DFT results

We ran DD-r2SCAN on a silicon–silicon defect pair (Si_C–Si_C) in 4H-SiC (most stable geometry for each charge state) (remark: not checked against measurements) and found that its defect relaxation volume in charge state +1 at EF = E_VBM is 29.0 Å³, its defect relaxation volume in charge state +1 at EF = E_CBM is 29.4 Å³, its rate of change of the formation energy with equibiaxial tensile strain in (001), charge +1, Fermi level at the top of the valence band is -703 meV/%, its strain derivative of the defect formation energy for uniaxial stress along [100] (tensile strain positive), charge state +1, EF at the VBM, minimum over defect orientations is -344 meV/% and its maximum strain derivative of the defect formation energy over orientations, uniaxial tension along [100], charge state +1, Fermi level at the VBM is -154 meV/%.
When a lanthanum–lanthanum defect pair (La_Al–La_Al) in alpha-Al2O3 [R-3c, No. 167] (most stable geometry for each charge state) is calculated with hybrid DFT (HSE06) (remark: not checked against measurements), the relaxation volume of the defect with charge 0 is 35.0 Å³, the slope of the defect formation energy versus biaxial strain in the (001) plane (tensile positive) for charge state 0 is -1205 meV/%, the rate of change of the formation energy with uniaxial-stress tensile strain along [100], q = 0, lowest value over orientations is -446 meV/% and the strain sensitivity of the defect formation energy under [100] uniaxial tensile stress, signed maximum over orientations (q = 0) is -409 meV/%.
We ran DD-r2SCAN on a scandium–tantalum defect pair (Sc_Hf–Ta_Hf) in HfO2 [Pca2_1, No. 29] (most stable geometry for each charge state) (remark: not checked against measurements) and found that its defect relaxation volume in charge state -1 at EF = E_VBM is -0.1 Å³ and its defect relaxation volume in charge state -1 at EF = E_CBM is -1.9 Å³.
When a beryllium–fluorine defect pair (Be_Ga–F_i) in GaN (most stable geometry for each charge state) is calculated with DFT (r2SCAN) (remark: not checked against measurements), the defect relaxation volume in charge state -1 at EF = E_VBM is 4.3 Å³, the defect relaxation volume in charge state -1 at EF = E_CBM is -1.5 Å³, the rate of change of the formation energy with equibiaxial tensile strain in (001), charge -1, Fermi level at the top of the valence band is 122 meV/%, the strain derivative of the defect formation energy for uniaxial stress along [100] (tensile strain positive), charge state -1, EF at the VBM, minimum over defect orientations is 30 meV/% and the maximum strain derivative of the defect formation energy over orientations, uniaxial tension along [100], charge state -1, Fermi level at the VBM is 47 meV/%.